First-principles data

r2SCAN on r2SCAN+rVV10 geometries gives a Mg atom (bonded to 4 C, and to 2 Si of the surface) of intact adsorbed MgCp2 on adsorbate-free Si(100) with buckled Si-Si dimers in a p(2×2) arrangement (at a coverage of 0.85/nm²) (remark: partly dissociated, with a bond stretched by over 18%) a Bader atomic charge q(Mg) in the electronic ground state of 1.59 e, a Mg Bader charge (core-hole state, incl. hole charge) of 1.52 e and a Bader electron gain ΔN of the adsorbate in response to core ionization (overestimates the transferred charge) of 0.77.
rev-vdW-DF2 gives Mo(N(CH3)2)4 adsorbed on Si-terminated tetragonal MoSi2(112) precovered with 3.6 N(CH3)2 per nm² (supercell area of 1.65 nm²) a maximum Mo–N bond distance in the adsorbate of 1.95 Å and a C–N bond distance in the adsorbate of 1.46 Å.
ωB97X-D3(BJ) gives the gas-phase reaction H2O + Si(OCH3)(OSiH3)3 → CH3OH + Si(OH)(OSiH3)3 (second reactant: a molecular model of a methoxy group; surface modeled: silica) a H-O distance (new bond, first product) of 0.96 Å, a Mayer bond order of the first product's new hydrogen–oxygen bond of 0.98, a Si-O distance (new bond, second product) of 1.63 Å, a Mayer's bond order for the new silicon-oxygen bond in the second-listed product of 1.34 and a Hirshfeld atomic charge of silicon at the reaction centre in the second product of 0.61 e.
r2SCAN on r2SCAN+rVV10 geometries gives a Si atom (bonded to N and 3 C) of intact adsorbed SiMe3(NMe2) on amorphous HfO2 bearing 6.7 OH groups per square nanometer (at a coverage of 0.84/nm²) (remark: one small patch, and a learned potential made the glass) a Bader atomic charge q(Si) in the electronic ground state of 2.84 e, a Si Bader charge (core-hole state, incl. hole charge) of 2.07 e and a Bader electron gain ΔN of the adsorbate in response to core ionization (overestimates the transferred charge) of 0.09.
rev-vdW-DF2//r2SCAN+rVV10 gives the reaction MoO2Cl2 → MoO2Cl2* (between the inhibitors) at a full inhibitor layer of pyridine (bound by pyridine → C5H4N* + ½ H2; 4.7 per nm²), less one molecule per cell, on clean (110) surface of tungsten (surface cell area 1.48 nm²) (remark: not checked against measurements; the inhibitors move aside, over an unknown barrier; the top may be a constrained point on the way into the layer) a transition-state level, with the zero of energy at the separated reactants of -1.05 eV and a surface reaction barrier starting from the adsorbed state of 1.22 eV.
B2GP-PLYP-D3(BJ)//ωB97X-D3(BJ) gives gaseous Mo(EtCp)(CO)⁺ (triplet, cation of: carbonyl(ethylcyclopentadienyl)molybdenum) (remark: the singlet is spin-contaminated, so the true gap may differ much) a triplet-to-singlet electronic energy change of 0.30 eV.
r2SCAN-D4//ωB97X-D3(BJ) gives the gas-phase abstraction Ru(PhEt)(chd) + OH → Ru(cyclo[C(CH2CH2)CHCHCHCHCH])(chd) + H2O (PhEt: ethylbenzene, chd: 1,3-cyclohexadiene) (remark: the same calculation in ωB97M-V missed its lab check on activation energies) an activation enthalpy at 298 K relative to the separated reactants on the doublet surface of -33.1 kJ mol⁻¹.
DD-PBE0 on HSE06 geometries gives interstitial O in cubic Y2O3 (Ia-3) (charge -1, spin 1/2, about C1 symmetry, nucleus: O with 4 Y at 2.23 to 2.30 Å, 2.71 Å from the atom with the most spin) (remark: this charge is never the stable one) an isotropic ¹⁷O hyperfine constant A_iso of -9.66 MHz, an anisotropic ¹⁷O hyperfine coupling constant b (A∥ = a + 2b) of -7.46 MHz, an oxygen-17 quadrupole coupling constant (QCC) of -0.80 MHz and a ∫(ρ↑ − ρ↓) dV over the atom's Voronoi cell of 0.041 electrons.
r2SCAN+rVV10 predicts that one triplet O2 molecule in amorphous SiBCN with 8 at.% H (Si28B24N54C8H10 model) (transition state at the bottleneck of one simulation cell, in a ring of 7 Si, 4 B and 11 N atoms, centered 1.86 Å from the nearest atom of the unperturbed glass, shortest contact O–H 2.14 Å) (remark: the glass is a bond-switching model; the search can miss sites where the gas takes an electron or reacts; for the intact gas, which may also react with the glass) has a harmonic vibrational frequency of the guest's highest mode with the glass atoms frozen of 1570 cm^-1, a 2nd highest harmonic frequency of the guest (host atoms fixed) of 280 cm^-1, a rigid-host harmonic frequency ω of guest mode 3 (in descending order of frequency) of 260 cm^-1, an ω_harm of the guest (4th highest mode, fixed host) of 170 cm^-1 and an ω_harm of the guest (5th highest mode, fixed host) of 130 cm^-1.
optB88-vdW//rev-vdW-DF2 gives the reaction Ir(EtCp)(cod)* → Ir(cyclo[C(CHCH3)CHCHCHCH])(cod)* + H* on Ir(111) (cod: 1,5-cyclooctadiene) (remark: the same calculation in rev-vdW-DF2 missed its lab check) an activation energy from the adsorbed reactant of 0.67 eV and a transition-state energy relative to the gas-phase reactant of -0.79 eV.
harmonic transition-state theory on optB88-vdW//rev-vdW-DF2 gives the reaction Rh(MeCp)(chd)* + O* → Rh(chd)* + cyclo[C(CH3)(O)CHCHCHCH]* on Rh(111) (chd: 1,3-cyclohexadiene) (remark: the same calculation in rev-vdW-DF2 missed its lab check on barriers; the path may rise further; only an estimate, as no saddle converged) a log10 of the site-normalized forward rate constant in s⁻¹ at unit coverages, 200 °C of 9.7, a log10 of the site-normalized forward rate constant in s⁻¹ at unit coverages, 300 °C of 10.1, a log10 of the site-normalized forward rate constant in s⁻¹ at unit coverages, 400 °C of 10.4 and a log10 of the site-normalized backward rate constant in s⁻¹ at unit coverages, 300 °C of 0.8.
HSE06 hybrid DFT gives the point defect Sn_Al in zincblende aluminum antimonide (remark: a lower state may be missing; a further charge may be stable; this method missed its lab check) a most positive stable charge of 1 e and a minimum stable charge state of -1 e.